Calculated properties

When MgBeSe2 (I-42d) (temperature: 300, mass of: Mg, mass: 108.0) is calculated with Boltzmann equation in PET-MAD, on a structure that the potential relaxed and DFT didn't, with Mg's mass set to 108, the mean lattice thermal conductivity at 300 K by the Boltzmann equation in a learned potential, with one element's mass changed is 10.08 W/(m K), the lattice thermal conductivity in its best direction at 300 K by the Boltzmann equation in a learned potential, with one element's mass changed is 10.78 W/(m K), the lattice thermal conductivity in its worst direction at 300 K by the Boltzmann equation in a learned potential, with one element's mass changed is 8.70 W/(m K), the ratio of the best direction's lattice thermal conductivity to the worst's at 300 K by the Boltzmann equation in a learned potential, with one element's mass changed is 1.24, the mean lattice thermal conductivity with one isotope of each element at 300 K by the Boltzmann equation in a learned potential, with one element's mass changed is 10.79 W/(m K) and the mean width of the phonons, as a share of their frequency, at 300 K by the Boltzmann equation in a learned potential, with one element's mass changed is 0.60 %.
We ran Boltzmann equation in PET-MAD, on a structure that the potential relaxed and DFT didn't, with Ca's mass set to 173 on CaTe2 (Pa-3) (temperature: 300, mass of: Ca, mass: 173.0) and found that its mean lattice thermal conductivity at 300 K by the Boltzmann equation in a learned potential, with one element's mass changed is 0.75 W/(m K), its lattice thermal conductivity in its best direction at 300 K by the Boltzmann equation in a learned potential, with one element's mass changed is 0.75 W/(m K), its lattice thermal conductivity in its worst direction at 300 K by the Boltzmann equation in a learned potential, with one element's mass changed is 0.75 W/(m K), its ratio of the best direction's lattice thermal conductivity to the worst's at 300 K by the Boltzmann equation in a learned potential, with one element's mass changed is 1.00, its mean lattice thermal conductivity with one isotope of each element at 300 K by the Boltzmann equation in a learned potential, with one element's mass changed is 0.75 W/(m K) and its mean width of the phonons, as a share of their frequency, at 300 K by the Boltzmann equation in a learned potential, with one element's mass changed is 3.74 %.
When NiPtO2 (Pmmm) (temperature: 300, mass of: Pt, mass: 106.4) is calculated with Boltzmann equation in PET-MAD, on a structure that the potential relaxed and DFT didn't, with Pt's mass set to 106.4, the mean lattice thermal conductivity at 300 K by the Boltzmann equation in a learned potential, with one element's mass changed is 134.59 W/(m K), the lattice thermal conductivity in its best direction at 300 K by the Boltzmann equation in a learned potential, with one element's mass changed is 144.43 W/(m K), the lattice thermal conductivity in its worst direction at 300 K by the Boltzmann equation in a learned potential, with one element's mass changed is 118.35 W/(m K), the ratio of the best direction's lattice thermal conductivity to the worst's at 300 K by the Boltzmann equation in a learned potential, with one element's mass changed is 1.22, the mean lattice thermal conductivity with one isotope of each element at 300 K by the Boltzmann equation in a learned potential, with one element's mass changed is 146.35 W/(m K) and the mean width of the phonons, as a share of their frequency, at 300 K by the Boltzmann equation in a learned potential, with one element's mass changed is 0.34 %.
We ran Boltzmann equation in PET-MAD, on a structure that the potential relaxed and DFT didn't, with Hg's mass set to 134 on LiHg2InTe4 (I-4) (temperature: 300, mass of: Hg, mass: 134.0) and found that its mean lattice thermal conductivity at 300 K by the Boltzmann equation in a learned potential, with one element's mass changed is 1.32 W/(m K), its lattice thermal conductivity in its best direction at 300 K by the Boltzmann equation in a learned potential, with one element's mass changed is 1.35 W/(m K), its lattice thermal conductivity in its worst direction at 300 K by the Boltzmann equation in a learned potential, with one element's mass changed is 1.26 W/(m K), its ratio of the best direction's lattice thermal conductivity to the worst's at 300 K by the Boltzmann equation in a learned potential, with one element's mass changed is 1.07, its mean lattice thermal conductivity with one isotope of each element at 300 K by the Boltzmann equation in a learned potential, with one element's mass changed is 1.32 W/(m K) and its mean width of the phonons, as a share of their frequency, at 300 K by the Boltzmann equation in a learned potential, with one element's mass changed is 3.95 %.
We ran Boltzmann equation in PET-MAD, on a structure that the potential relaxed and DFT didn't, with Y's mass set to 45 on YBO3 (Cmcm) (temperature: 300, mass of: Y, mass: 45.0) and found that its mean lattice thermal conductivity at 300 K by the Boltzmann equation in a learned potential, with one element's mass changed is 8.90 W/(m K), its lattice thermal conductivity in its best direction at 300 K by the Boltzmann equation in a learned potential, with one element's mass changed is 10.57 W/(m K), its lattice thermal conductivity in its worst direction at 300 K by the Boltzmann equation in a learned potential, with one element's mass changed is 7.34 W/(m K), its ratio of the best direction's lattice thermal conductivity to the worst's at 300 K by the Boltzmann equation in a learned potential, with one element's mass changed is 1.44, its mean lattice thermal conductivity with one isotope of each element at 300 K by the Boltzmann equation in a learned potential, with one element's mass changed is 8.93 W/(m K) and its mean width of the phonons, as a share of their frequency, at 300 K by the Boltzmann equation in a learned potential, with one element's mass changed is 1.50 %.
We ran Boltzmann equation in PET-MAD, on a structure that the potential relaxed and DFT didn't, with Rb's mass set to 39.1 on RbAuAl2Te4 (C2/c) (temperature: 300, mass of: Rb, mass: 39.1) and found that its mean lattice thermal conductivity at 300 K by the Boltzmann equation in a learned potential, with one element's mass changed is 0.26 W/(m K), its lattice thermal conductivity in its best direction at 300 K by the Boltzmann equation in a learned potential, with one element's mass changed is 0.32 W/(m K), its lattice thermal conductivity in its worst direction at 300 K by the Boltzmann equation in a learned potential, with one element's mass changed is 0.22 W/(m K), its ratio of the best direction's lattice thermal conductivity to the worst's at 300 K by the Boltzmann equation in a learned potential, with one element's mass changed is 1.44, its mean lattice thermal conductivity with one isotope of each element at 300 K by the Boltzmann equation in a learned potential, with one element's mass changed is 0.26 W/(m K) and its mean width of the phonons, as a share of their frequency, at 300 K by the Boltzmann equation in a learned potential, with one element's mass changed is 4.17 %.
When CsLuMg2Se4 (P-3m1) (temperature: 300, mass of: Cs, mass: 39.1) is calculated with Boltzmann equation in PET-MAD, on a structure that the potential relaxed and DFT didn't, with Cs's mass set to 39.1, the mean lattice thermal conductivity at 300 K by the Boltzmann equation in a learned potential, with one element's mass changed is 5.03 W/(m K), the lattice thermal conductivity in its best direction at 300 K by the Boltzmann equation in a learned potential, with one element's mass changed is 6.63 W/(m K), the lattice thermal conductivity in its worst direction at 300 K by the Boltzmann equation in a learned potential, with one element's mass changed is 1.81 W/(m K), the ratio of the best direction's lattice thermal conductivity to the worst's at 300 K by the Boltzmann equation in a learned potential, with one element's mass changed is 3.67, the mean lattice thermal conductivity with one isotope of each element at 300 K by the Boltzmann equation in a learned potential, with one element's mass changed is 5.24 W/(m K) and the mean width of the phonons, as a share of their frequency, at 300 K by the Boltzmann equation in a learned potential, with one element's mass changed is 1.20 %.
We ran Boltzmann equation in PET-MAD, on a structure that the potential relaxed and DFT didn't, with Hg's mass set to 9 on HgBe5Pd2Te8 (P-4m2) (temperature: 300, mass of: Hg, mass: 9.0) and found that its mean lattice thermal conductivity at 300 K by the Boltzmann equation in a learned potential, with one element's mass changed is 6.79 W/(m K), its lattice thermal conductivity in its best direction at 300 K by the Boltzmann equation in a learned potential, with one element's mass changed is 9.39 W/(m K), its lattice thermal conductivity in its worst direction at 300 K by the Boltzmann equation in a learned potential, with one element's mass changed is 1.59 W/(m K), its ratio of the best direction's lattice thermal conductivity to the worst's at 300 K by the Boltzmann equation in a learned potential, with one element's mass changed is 5.89, its mean lattice thermal conductivity with one isotope of each element at 300 K by the Boltzmann equation in a learned potential, with one element's mass changed is 7.52 W/(m K) and its mean width of the phonons, as a share of their frequency, at 300 K by the Boltzmann equation in a learned potential, with one element's mass changed is 1.33 %.
When Na2MoO4 (sodium molybdate) (Fd-3m) (temperature: 300, mass of: Na, mass: 107.9) is calculated with Boltzmann equation in PET-MAD, on a structure that the potential relaxed and DFT didn't, with Na's mass set to 107.9, the mean lattice thermal conductivity at 300 K by the Boltzmann equation in a learned potential, with one element's mass changed is 2.54 W/(m K), the lattice thermal conductivity in its best direction at 300 K by the Boltzmann equation in a learned potential, with one element's mass changed is 2.54 W/(m K), the lattice thermal conductivity in its worst direction at 300 K by the Boltzmann equation in a learned potential, with one element's mass changed is 2.54 W/(m K), the ratio of the best direction's lattice thermal conductivity to the worst's at 300 K by the Boltzmann equation in a learned potential, with one element's mass changed is 1.00, the mean lattice thermal conductivity with one isotope of each element at 300 K by the Boltzmann equation in a learned potential, with one element's mass changed is 2.71 W/(m K) and the mean width of the phonons, as a share of their frequency, at 300 K by the Boltzmann equation in a learned potential, with one element's mass changed is 4.14 %.
We ran Boltzmann equation in PET-MAD, on a structure that the potential relaxed and DFT didn't, with Rb's mass set to 39.1 on RbInHf2N4 (R-3m) (temperature: 300, mass of: Rb, mass: 39.1) and found that its mean lattice thermal conductivity at 300 K by the Boltzmann equation in a learned potential, with one element's mass changed is 11.40 W/(m K), its lattice thermal conductivity in its best direction at 300 K by the Boltzmann equation in a learned potential, with one element's mass changed is 15.04 W/(m K), its lattice thermal conductivity in its worst direction at 300 K by the Boltzmann equation in a learned potential, with one element's mass changed is 4.13 W/(m K), its ratio of the best direction's lattice thermal conductivity to the worst's at 300 K by the Boltzmann equation in a learned potential, with one element's mass changed is 3.64, its mean lattice thermal conductivity with one isotope of each element at 300 K by the Boltzmann equation in a learned potential, with one element's mass changed is 11.53 W/(m K) and its mean width of the phonons, as a share of their frequency, at 300 K by the Boltzmann equation in a learned potential, with one element's mass changed is 1.92 %.
We ran Boltzmann equation in PET-MAD, on a structure that the potential relaxed and DFT didn't, with Ta's mass set to 92.9 on ordered NaTa0.5Nb0.5O2 (P-6m2) (temperature: 300, mass of: Ta, mass: 92.9) and found that its mean lattice thermal conductivity at 300 K by the Boltzmann equation in a learned potential, with one element's mass changed is 30.45 W/(m K), its lattice thermal conductivity in its best direction at 300 K by the Boltzmann equation in a learned potential, with one element's mass changed is 40.73 W/(m K), its lattice thermal conductivity in its worst direction at 300 K by the Boltzmann equation in a learned potential, with one element's mass changed is 9.90 W/(m K), its ratio of the best direction's lattice thermal conductivity to the worst's at 300 K by the Boltzmann equation in a learned potential, with one element's mass changed is 4.11, its mean lattice thermal conductivity with one isotope of each element at 300 K by the Boltzmann equation in a learned potential, with one element's mass changed is 30.47 W/(m K) and its mean width of the phonons, as a share of their frequency, at 300 K by the Boltzmann equation in a learned potential, with one element's mass changed is 0.95 %.
When rhombohedral lanthanum aluminate (R-3c) (temperature: 300, grain: 20, mass of: Al, mass: 58.9) is calculated with Boltzmann equation in PET-MAD, on a structure that the potential relaxed and DFT didn't, with Al's mass set to 58.9, the mean lattice thermal conductivity at 300 K by the Boltzmann equation in a learned potential, with one element's mass changed is 9.35 W/(m K), the lattice thermal conductivity in its best direction at 300 K by the Boltzmann equation in a learned potential, with one element's mass changed is 10.35 W/(m K), the lattice thermal conductivity in its worst direction at 300 K by the Boltzmann equation in a learned potential, with one element's mass changed is 8.86 W/(m K), the ratio of the best direction's lattice thermal conductivity to the worst's at 300 K by the Boltzmann equation in a learned potential, with one element's mass changed is 1.17, the mean lattice thermal conductivity with one isotope of each element at 300 K by the Boltzmann equation in a learned potential, with one element's mass changed is 9.36 W/(m K) and the mean width of the phonons, as a share of their frequency, at 300 K by the Boltzmann equation in a learned potential, with one element's mass changed is 2.03 %.
When Ca2SF2 (P-3m1) (temperature: 300, mass of: S, mass: 128.0) is calculated with Boltzmann equation in PET-MAD, on a structure that the potential relaxed and DFT didn't, with S's mass set to 128, the mean lattice thermal conductivity at 300 K by the Boltzmann equation in a learned potential, with one element's mass changed is 3.47 W/(m K), the lattice thermal conductivity in its best direction at 300 K by the Boltzmann equation in a learned potential, with one element's mass changed is 3.82 W/(m K), the lattice thermal conductivity in its worst direction at 300 K by the Boltzmann equation in a learned potential, with one element's mass changed is 2.77 W/(m K), the ratio of the best direction's lattice thermal conductivity to the worst's at 300 K by the Boltzmann equation in a learned potential, with one element's mass changed is 1.38, the mean lattice thermal conductivity with one isotope of each element at 300 K by the Boltzmann equation in a learned potential, with one element's mass changed is 3.50 W/(m K) and the mean width of the phonons, as a share of their frequency, at 300 K by the Boltzmann equation in a learned potential, with one element's mass changed is 2.77 %.
We ran Boltzmann equation in PET-MAD, on a structure that the potential relaxed and DFT didn't, with Rh's mass set to 27 on MgRh2TiO6 (R3) (temperature: 300, mass of: Rh, mass: 27.0) and found that its mean lattice thermal conductivity at 300 K by the Boltzmann equation in a learned potential, with one element's mass changed is 13.49 W/(m K), its lattice thermal conductivity in its best direction at 300 K by the Boltzmann equation in a learned potential, with one element's mass changed is 13.53 W/(m K), its lattice thermal conductivity in its worst direction at 300 K by the Boltzmann equation in a learned potential, with one element's mass changed is 13.46 W/(m K), its ratio of the best direction's lattice thermal conductivity to the worst's at 300 K by the Boltzmann equation in a learned potential, with one element's mass changed is 1.01, its mean lattice thermal conductivity with one isotope of each element at 300 K by the Boltzmann equation in a learned potential, with one element's mass changed is 13.58 W/(m K) and its mean width of the phonons, as a share of their frequency, at 300 K by the Boltzmann equation in a learned potential, with one element's mass changed is 1.35 %.
We ran Boltzmann equation in PET-MAD, on a structure that the potential relaxed and DFT didn't, with Li's mass set to 24.3 on LiTaO2 (P6_3/mmc) (temperature: 300, mass of: Li, mass: 24.3) and found that its mean lattice thermal conductivity at 300 K by the Boltzmann equation in a learned potential, with one element's mass changed is 10.37 W/(m K), its lattice thermal conductivity in its best direction at 300 K by the Boltzmann equation in a learned potential, with one element's mass changed is 13.62 W/(m K), its lattice thermal conductivity in its worst direction at 300 K by the Boltzmann equation in a learned potential, with one element's mass changed is 3.87 W/(m K), its ratio of the best direction's lattice thermal conductivity to the worst's at 300 K by the Boltzmann equation in a learned potential, with one element's mass changed is 3.52, its mean lattice thermal conductivity with one isotope of each element at 300 K by the Boltzmann equation in a learned potential, with one element's mass changed is 10.84 W/(m K) and its mean width of the phonons, as a share of their frequency, at 300 K by the Boltzmann equation in a learned potential, with one element's mass changed is 1.78 %.
We ran Boltzmann equation in PET-MAD, on a structure that the potential relaxed and DFT didn't, with Hf's mass set to 118.7 on HfSnO4 (P2/m) (temperature: 300, mass of: Hf, mass: 118.7) and found that its mean lattice thermal conductivity at 300 K by the Boltzmann equation in a learned potential, with one element's mass changed is 24.33 W/(m K), its lattice thermal conductivity in its best direction at 300 K by the Boltzmann equation in a learned potential, with one element's mass changed is 29.71 W/(m K), its lattice thermal conductivity in its worst direction at 300 K by the Boltzmann equation in a learned potential, with one element's mass changed is 20.16 W/(m K), its ratio of the best direction's lattice thermal conductivity to the worst's at 300 K by the Boltzmann equation in a learned potential, with one element's mass changed is 1.47, its mean lattice thermal conductivity with one isotope of each element at 300 K by the Boltzmann equation in a learned potential, with one element's mass changed is 24.83 W/(m K) and its mean width of the phonons, as a share of their frequency, at 300 K by the Boltzmann equation in a learned potential, with one element's mass changed is 1.09 %.